crystal & symmetry & system & experimental value & method & calculated smallest direct gap [eV] \\
\hline
Ge1 O8 Sc4 & No. 12 & - & - & PBEsol & 3.562 \\
Cs2Ge2Cl3Br3 & P-4m2 & - & - & HSE06 & 1.575 \\
Mg1 S8 Y4 Zn1 & No. 216 & uniaxial ε_[111] = +1.5%, ε_⊥ = 0 & - & PBEsol & 1.035 \\
Cl1 Li4 P1 & No. 166 & - & - & GLLB-SC & 2.892 \\
cinnabar (HgS) & No. 154 & - & band gap 2.0 eV (α (cinnabar, hexagonal)) & HSEsol & 2.078 \\
Ge1 Mg1 N1 P1 & No. 156 & -1% [11-20] uniaxial strain & - & PBEsol & 1.744 \\
ScPb2TaO6 & Amm2 & +2% biaxial strain in the (001) plane & - & rev-vdW-DF2 & 2.897 \\
Al1 As2 B1 & No. 8 & - & - & HSE06 & 1.544 \\